{"compound": "AgLaPt₂Al₂", "space_group": "P3̄m1, No. 164", "method": "SevenNet-l3i5 (machine-learned potential)", "formation energy [eV/atom]": -0.9}
{"compound": "SrAsH", "space_group": "R3m", "method": "hybrid DFT (HSE06)", "formation energy [eV/atom]": -0.8}
{"compound": "Cs₂BaSrSb₂", "space_group": "Pccm, No. 49", "system": "1 + 1 superlattice", "method": "DFT-PBEsol", "formation energy [eV/atom]": -0.8}
{"compound": "AgIn₃SbAsSe₂", "space_group": "Pm, No. 6", "system": "2 + 2 superlattice", "method": "DFT-PBEsol", "average volume per atom [Å3/atom]": 29}
{"compound": "K₂AlInSb₂", "space_group": "P2₁/m, No. 11", "system": "4 + 4 superlattice", "method": "DFT (r2SCAN)", "reciprocal of the direction-averaged inverse hole effective mass [m0]": 0.487}
{"compound": "CuBSeS", "space_group": "I2₁2₁2₁, No. 24", "system": "1 + 1 superlattice", "method": "TASK", "reciprocal of the direction-averaged inverse hole effective mass [m0]": 0.774, "median optical transition energy E_med [eV]": 6.398}
{"compound": "MgGeSbAs", "space_group": "P4̄, No. 81", "system": "2 + 2 superlattice", "method": "hybrid DFT (HSE06)", "average volume per atom [Å3/atom]": 28}
{"compound": "MnCoNi2", "space_group": "P4/mmm", "method": "TM", "average volume per atom [Å3/atom]": 11}
{"compound": "LaVN₂", "space_group": "P4/mmm, No. 123", "method": "PET-OMat-S (machine-learned potential)", "formation energy [eV/atom]": -1.2}
{"compound": "K₆OSeS", "space_group": "P3̄m1, No. 164", "system": "2 + 2 superlattice", "method": "DFT (r2SCAN)", "average volume per atom [Å3/atom]": 28}
{"compound": "Nb2Co3Ge", "space_group": "P63/mmc", "method": "DFT-PBEsol", "density of electronic states g(E) within roughly 0.4 eV on either side of the Fermi level [states/eV per atom]": 1.183}
{"compound": "In₂Ga₂P₂AsSb", "space_group": "C2, No. 5", "system": "1 + 1 superlattice", "method": "hybrid DFT (HSE06)", "mean interatomic distance between indium and its 4 nearest neighbouring atoms [Å]": 2.617, "mean interatomic distance between gallium and its 4 nearest neighbouring atoms [Å]": 2.485}
{"compound": "Hf₂Zr₂CN₂", "space_group": "I4̄m2, No. 119", "system": "1 + 1 superlattice", "method": "rev-vdW-DF2", "density of electronic states g(E) within roughly 0.4 eV on either side of the Fermi level [states/eV per atom]": 0.524}
{"compound": "CdCN2", "space_group": "R-3m", "method": "hybrid DFT (HSE06)", "lowest photon energy hν with α ≥ 10 μm⁻¹ [eV]": 5.230, "reflectivity at 589 nm [%]": 11.62, "index of refraction at 589 nm": 2.034, "extinction coefficient at 589 nm": 0.000, "index of refraction at 193 nm": 2.015, "extinction coefficient at 193 nm": 1.158}
{"compound": "HfZrB", "space_group": "P2/c", "system": "2 + 2 superlattice", "method": "DFT (r2SCAN)", "density of electronic states g(E) within roughly 0.4 eV on either side of the Fermi level [states/eV per atom]": 0.561}
{"compound": "Cu₃In", "space_group": "P6₃/mmc, No. 194", "method": "SCAN+rVV10", "density of electronic states g(E) within roughly 0.4 eV on either side of the Fermi level [states/eV per atom]": 0.299}
{"compound": "Ni2AlB2", "space_group": "Cmmm", "method": "PET-OMat-S (machine-learned potential)", "average volume per atom [Å3/atom]": 9}
{"compound": "CsAuSe", "space_group": "Cmcm, No. 63", "method": "DFT (r2SCAN)", "reciprocal of the direction-averaged inverse hole effective mass [m0]": 0.848}
{"compound": "NbMoW₆", "space_group": "Pmmn, No. 59", "system": "2 + 2 superlattice", "method": "DFT (r2SCAN)", "formation energy [eV/atom]": 0.0}
{"compound": "LuScH2Br4", "space_group": "P-3m1", "system": "2 + 2 superlattice", "method": "TASK", "reciprocal of the direction-averaged inverse hole effective mass [m0]": 2.920}
{"compound": "MgPb₂SnSe₂S₂", "space_group": "P2₁/m, No. 11", "system": "2 + 2 superlattice", "method": "SCAN+rVV10", "remark": "doubtful: it includes the strain energy of another functional's geometry", "formation energy [eV/atom]": -0.8}
{"compound": "NaLiPbGeCl₆", "space_group": "R3, No. 146", "method": "DFT (r2SCAN)", "formation energy [eV/atom]": -1.5}
{"compound": "FeNi2", "space_group": "P-3m1", "method": "AM05", "density of electronic states g(E) within roughly 0.4 eV on either side of the Fermi level [states/eV per atom]": 1.078, "spin polarisation of the electronic states near the Fermi level [%]": -44.64, "largest atomic spin magnetic moment [Bohr magnetons]": 2.468}
{"compound": "TlInSb₄", "space_group": "P6/mmm, No. 191", "system": "1 + 1 superlattice", "method": "DFT (LDA)", "formation energy [eV/atom]": 0.1}
{"compound": "Au₄AgIn", "space_group": "Cmmm, No. 65", "method": "hybrid DFT (HSE06)", "average volume per atom [Å3/atom]": 18}
{"compound": "Cu4TiGeSe3S3", "space_group": "Cm", "system": "1 + 1 superlattice", "method": "DFT-PBEsol", "formation energy [eV/atom]": -0.5}
{"compound": "Mg₂Hg₄S₄TeSe", "space_group": "Cm, No. 8", "method": "hybrid DFT (HSE06)", "reciprocal of the direction-averaged inverse hole effective mass [m0]": 0.290}
{"compound": "CsCl-type HfRu", "method": "DFT-PBEsol", "computed energy gap [eV]": 0.0}
{"compound": "La₂NiPtGe₄", "space_group": "C2/m, No. 12", "system": "2 + 2 superlattice", "method": "hybrid DFT (HSE06)", "computed energy gap [eV]": 0.0}
{"compound": "WV₂Re₂Al", "space_group": "Pm, No. 6", "system": "2 + 2 superlattice", "method": "DFT-PBEsol", "formation energy [eV/atom]": 0.0}
{"compound": "BaSrRuNbO₆", "space_group": "R3̄m, No. 166", "system": "2 + 2 superlattice", "method": "SevenNet-l3i5 (machine-learned potential)", "formation energy [eV/atom]": -2.3}
{"compound": "BaSrCoGe", "space_group": "Pm, No. 6", "system": "2 + 2 superlattice", "method": "DFT-PBEsol", "average volume per atom [Å3/atom]": 31}